[AM05] Pd4MgAl3 (space group Im-3m) (remark: doubtful: it includes the strain energy of another functional's geometry): PdAl–PdMg mixing energy (Pm-3m endmembers as reference) = -19.41 meV per atom